Computed values

At the HSE06@PBE level, WMoTe4 (tungsten molybdenum telluride) (P-6m2, no. 187) shows a theoretical electronic band gap of 1.1 eV.

According to HSE06@PBE, Mo4S3Se4Te (Pm, no. 6) (uniaxial strain ∥ [010]: +1%) has a theoretical electronic band gap of 1.0 eV.

At the r²SCAN level, Ni8GeSi7 (Pm) (+3% uniaxial strain along [100]) shows a theoretical electronic band gap of 0.0 eV.

According to GGA-PBE, HfZrNb2O8 (hafnium zirconium niobium oxide) (P2/m, no. 10) (uniaxial strain ∥ [001]: +1.6%) has a theoretical electronic band gap of 0.0 eV.

At the vdW-DF level, intermetallic MnFe2Co4Ni5 (Pmmm, no. 47) shows a theoretical electronic band gap of 0.0 eV.

According to PBE0+D3(BJ), Ta2O5 (Cmmm) has a theoretical electronic band gap of 4.3 eV. Experimentally, Ta2O5 (phase not stated) has a band gap of 4.2 eV (300 K).

At the HSEsol level, Na12Au2CuAgO8 (Amm2, no. 38) (under biaxial strain of -3% in the (001) plane) shows a theoretical electronic band gap of 3.0 eV.

At the GGA-PBE level, PbCaSn2O6 (P4/mmm) (at 12 GPa) shows a theoretical electronic band gap of 2.1 eV.

According to revTPSS, Sn3C2Ge (P63mc, no. 186) (under biaxial strain of -2.25% in the (0001) plane) has a theoretical electronic band gap of 0.0 eV.

According to HSE, TaNb3As2P2 (Pmm2, no. 25) has a theoretical electronic band gap of 0.0 eV.

According to HSE03, PbCdS2 (lead cadmium sulfide) (P3m1, no. 156) has a theoretical electronic band gap of 1.7 eV.

According to HSE03, W2MoSi6 (tungsten molybdenum silicide) (C222, no. 21) (under biaxial strain of -3% in the (010) plane) (remark: doubtful: the step to a band edge, which was taken from another method's bands, may not hold here) has a theoretical electronic band gap of 0.0 eV.